DFT results

Crystal & System & Functional & Remark & Result \\
\hline
(100)-(2×1) Si0.5Ge0.5 with one H on each dimer atom & etch step (*Ge)2(*SiH)GeH + H2O(g) → (*Ge)2GeH(OH) + *SiH2 (H2O breaking the Ge-Si dimer bond), periodic surface cell, 1.22 nm² in area & transition-state theory on rev-vdW-DF2//r²SCAN+rVV10 & r2SCAN+rVV10 missed its lab check on barriers; one random arrangement of the alloy & lg(r/s⁻¹) per free surface site at 25 °C, starting from the gas at a pressure of 1 Torr -17.4; lg(r/s⁻¹) per free surface site at 250 °C, starting from the gas at a pressure of 1 Torr -8.6; lg(r/s⁻¹) per free surface site at 600 °C, starting from the gas at a pressure of 1 Torr -3.9; log10 of the first-order rate constant in s⁻¹ for reaction of the adsorbed reactant at 25 °C -10.9; log10 of the first-order rate constant in s⁻¹ for reaction of the adsorbed reactant at 250 °C -1.2 \\
an isolated pair of neutral V and Hf atoms & lowest electronic state found, relative to the separate atoms & scalar-relativistic Hartree-Fock & not checked against measurements & interaction energy at a separation of 0.7 Å 636.2 eV; interaction energy at a separation of 0.8 Å 367.1 eV; interaction energy at a separation of 0.9 Å 217.3 eV \\